Computed values

Cu2Cr3HfSe8 (No. 166) was studied in r²SCAN, where its vibrational free energy at 50 K equals 30 meV/atom, its vibrational free energy at 100 K equals 26 meV/atom, its vibrational free energy at 200 K equals 6 meV/atom, its vibrational free energy at 298 K equals -25 meV/atom, its vibrational free energy at 600 K equals -161 meV/atom and its vibrational free energy at 1000 K equals -402 meV/atom.
CaHfN2 (No. 166) was studied in r²SCAN, where its vibrational free energy at 50 K equals 62 meV/atom, its vibrational free energy at 100 K equals 60 meV/atom, its vibrational free energy at 200 K equals 51 meV/atom, its vibrational free energy at 298 K equals 35 meV/atom, its vibrational free energy at 600 K equals -54 meV/atom and its vibrational free energy at 1000 K equals -227 meV/atom.
GaCrF6 (No. 148) was studied in r2SCAN+U, where its vibrational free energy at 50 K equals 61 meV/atom, its vibrational free energy at 100 K equals 59 meV/atom, its vibrational free energy at 200 K equals 50 meV/atom, its vibrational free energy at 298 K equals 33 meV/atom, its vibrational free energy at 600 K equals -55 meV/atom and its vibrational free energy at 1000 K equals -230 meV/atom.
Within r2SCAN+rVV10, C5H6AgClN2O4 (P-1) is found to have a vibrational free energy at 50 K of 180 meV/atom, a vibrational free energy at 100 K of 178 meV/atom, a vibrational free energy at 200 K of 169 meV/atom, a vibrational free energy at 298 K of 156 meV/atom, a vibrational free energy at 600 K of 94 meV/atom and a vibrational free energy at 1000 K of -29 meV/atom.
ScIrO4 (P21/c) was studied in r²SCAN, where its vibrational free energy at 50 K equals 71 meV/atom, its vibrational free energy at 100 K equals 69 meV/atom, its vibrational free energy at 200 K equals 62 meV/atom, its vibrational free energy at 298 K equals 48 meV/atom, its vibrational free energy at 600 K equals -31 meV/atom and its vibrational free energy at 1000 K equals -191 meV/atom.
CrTiSbO6 (P42nm) was studied in r2SCAN+U, where its vibrational free energy at 50 K equals 77 meV/atom, its vibrational free energy at 100 K equals 76 meV/atom, its vibrational free energy at 200 K equals 70 meV/atom, its vibrational free energy at 298 K equals 58 meV/atom, its vibrational free energy at 600 K equals -13 meV/atom and its vibrational free energy at 1000 K equals -162 meV/atom.
Within r2SCAN+rVV10, Rb2AgBr3 (Pnma) is found to have a vibrational free energy at 50 K of 13 meV/atom, a vibrational free energy at 100 K of 2 meV/atom, a vibrational free energy at 200 K of -33 meV/atom, a vibrational free energy at 298 K of -81 meV/atom, a vibrational free energy at 600 K of -273 meV/atom and a vibrational free energy at 1000 K of -587 meV/atom.
Within r2SCAN+rVV10, SrYAgSe3 (No. 11) is found to have a vibrational free energy at 50 K of 22 meV/atom, a vibrational free energy at 100 K of 16 meV/atom, a vibrational free energy at 200 K of -9 meV/atom, a vibrational free energy at 298 K of -45 meV/atom, a vibrational free energy at 600 K of -201 meV/atom and a vibrational free energy at 1000 K of -468 meV/atom.